Calculations on Al2NbO5 in Pnnm with r²SCAN yield a calculated band gap of 0.98 eV. With r²SCAN+U, we obtain for BaLaMnF7 in Pc a calculated band gap of 4.54 eV. Calculations on Na2HgTe2 in I-42d with HSE06 yield a calculated band gap of 1.49 eV. With r²SCAN+U, we obtain for CrCu2FeO4 in P2/m, No. 10 a calculated band gap of 1.38 eV. With r²SCAN, we obtain for CVZn in P2/m, No. 10 a calculated band gap of 0.00 eV. Calculations on SrCu3O3 in Amm2 with r²SCAN yield a calculated band gap of 0.00 eV. Calculations on Cs4HgP2 in R-3m (start: r²SCAN) with GW (G0W0 from r²SCAN) yield a calculated band gap of 1.74 eV. With r²SCAN, we obtain for B3Zr5 in R-3m, No. 166 a calculated band gap of 0.00 eV. Calculations on MnNi4Sb4Ti2 in I-42m, No. 121 with r²SCANh yield a calculated band gap of 0.00 eV. With r²SCAN, we obtain for N2SrZr in P-6m2, No. 187 a calculated band gap of 0.14 eV. Calculations on AgLa3O5 in Pnma, No. 62 with r²SCAN yield a calculated band gap of 3.37 eV. Calculations on Au5BeSb3V in Pm, No. 6 with r²SCAN+rVV10 yield a calculated band gap of 0.00 eV. Calculations on ordered Rb0.5Li0.5Cl in Cmcm, No. 63 with r²SCAN0 yield a calculated band gap of 7.65 eV. With HSE06, we obtain for GeLa2MgO6 in P21/c, No. 14 a calculated band gap of 5.67 eV. With DD-r²SCANH with spin-orbit coupling, we obtain for ILa4O4Sb in Cmmm, No. 65 a calculated band gap of 2.49 eV. With GW (G0W0 from r²SCAN), we obtain for AlF4H2O2Sc in Imma, No. 74 a calculated band gap of 10.12 eV. With HSE06, we obtain for NaCuMn2Se3 in Cmcm a calculated band gap of 1.65 eV. With r²SCAN, we obtain for Ag3O4PdY in P1, No. 1 a calculated band gap of 0.00 eV. With r²SCANh, we obtain for Ba3Bi3NbO in Pnma, No. 62 a calculated band gap of 1.25 eV. With r²SCAN+rVV10, we obtain for MgMnFeS3 in P1 a calculated band gap of 0.14 eV. Calculations on Al2Te3 in C2/m, No. 12 (no spin) with r²SCAN+rVV10 yield a calculated band gap of 1.42 eV. Measurements on Al2Te3 (phase not stated) find a band gap of 2.4 eV. With r²SCAN+rVV10, we obtain for AgRuS3 in P3m1, No. 156 a calculated band gap of 0.00 eV. Calculations on Al2BMnO6 in Pnma, No. 62 with HSE06 yield a calculated band gap of 3.27 eV. With r²SCAN+rVV10, we obtain for AlGaNi2S5 in P63mc, No. 186 a calculated band gap of 1.25 eV. Calculations on Fe2Li2O9Ru2 in Pbcn, No. 60 with r²SCAN yield a calculated band gap of 0.80 eV. With r²SCAN+rVV10, we obtain for AlNiSb in Pmmn, No. 59 a calculated band gap of 0.00 eV. With r²SCAN, we obtain for Cu4MgO3 in Immm a calculated band gap of 0.00 eV. Calculations on Na2ZrS3 in C2/m with r²SCANh yield a calculated band gap of 2.76 eV. Calculations on CaRu2O4 in Pnma with r²SCAN yield a calculated band gap of 0.32 eV. With HSE06, we obtain for Ag4O5W in P4212, No. 90 a calculated band gap of 2.45 eV. Calculations on BiMgNi2 in Fm-3m, No. 225 with r²SCAN+rVV10 yield a calculated band gap of 0.00 eV. Calculations on AsO5V in Pnma, No. 62 with DD-r²SCANH with spin-orbit coupling yield a calculated band gap of 4.52 eV.